Simulation summary

cubic Zr4NbZn3 (No. 229); a learned potential, quasi-harmonic to first order, on a structure that the potential relaxed and DFT didn't; thermal expansion along c at 300 K by a learned potential 9.2 10⁻⁶/K
Zr5IrBi3 (P63/mcm); a learned potential, quasi-harmonic to first order, on a structure that the potential relaxed and DFT didn't; thermal expansion along c at 300 K by a learned potential 10.6 10⁻⁶/K
cubic perovskite potassium trifluoromagnesate; a learned potential, quasi-harmonic to first order, on a structure that the potential relaxed and DFT didn't; thermal expansion along c at 300 K by a learned potential 17.6 10⁻⁶/K
MgFeB2 (Pnma); a learned potential, quasi-harmonic to first order, on a structure that the potential relaxed and DFT didn't; thermal expansion along c at 300 K by a learned potential 7.8 10⁻⁶/K